Computed values

According to DFT-r2SCAN, the Mn_N defect in TaN (tantalum(III) nitride) in P-6m2 has a net Bader charge of manganese of -0.72 e, a μ(Mn) of 0 Bohr magnetons, an Ω_rel of 10.6 Å^3, a d_min(Mn-N) of 2.10 Å and a d_min(Mn-Ta) of 2.24 Å.
At the DFT-r2SCAN level, manganese diffusing by the vacancy mechanism in RuSi (ruthenium monosilicide) in Pm-3m (on the Ru sublattice, in a pair with one Ru vacancy) shows a Bader charge of Mn in the lowest-energy configuration of -0.13 e, a μ(Mn) in the lowest-energy state of 0 Bohr magnetons, a defect relaxation volume in the ground state of -10.0 Å^3, a minimum Mn-Si distance in the ground state of 2.40 Å and a minimum Mn-Ru distance in the ground state of 2.90 Å.